Calculated properties

- AgPtF6 (P-1): r²SCAN bulk over shear modulus 2.68, longitudinal sound speed 2.87 km/s, transverse sound speed 1.43 km/s, mean sound speed 1.61 km/s, Debye temperature 200 K, minimum lattice thermal conductivity 0.56 W/(m K)
- CrMn2AsN (I-42m): r²SCAN (remark: metallic, and in good metals electrons carry most of the heat) bulk over shear modulus 1.78, longitudinal sound speed 4.95 km/s, transverse sound speed 2.81 km/s, mean sound speed 3.12 km/s, Debye temperature 392 K, minimum lattice thermal conductivity 1.0 W/(m K)
- Fe3 Hf4 Rh1 (Pmmm): r²SCAN (remark: metallic, and in good metals electrons carry most of the heat) bulk over shear modulus 2.19, longitudinal sound speed 4.55 km/s, transverse sound speed 2.43 km/s, mean sound speed 2.71 km/s, Debye temperature 320 K, minimum lattice thermal conductivity 0.82 W/(m K)
- Ca1 S3 Ti1 (Pnma): r²SCAN bulk over shear modulus 1.78, longitudinal sound speed 6.82 km/s, transverse sound speed 3.86 km/s, mean sound speed 4.29 km/s, Debye temperature 472 K, minimum lattice thermal conductivity 1.1 W/(m K)